Simulation summary

Q: What does r2SCAN+rVV10 give for BaInNaTe2 (P3m1)?
A: The sliding energy barrier is 1.96 meV/Å^2 and the interlayer sliding barrier (at the harder gap if there are two) is 1.96 meV/Å^2.

Task: estimate the HSEsol result for In4K3Na3O12Sc2 (C2/m).
Answer: calculated smallest direct gap 4.50 eV, crystal density 5.00 g/cm^3 and ΔE vs. competing phases 27 meV/atom

Q: What does r2SCAN give for the (21-30) surface of Ti5Si3C (P63/mcm)?
A: The E_surf is 2.30 J/m².

Q: What does HSE06 give for GeIrP (Pmn21)?
A: The calculated E_gap is 0.48 eV.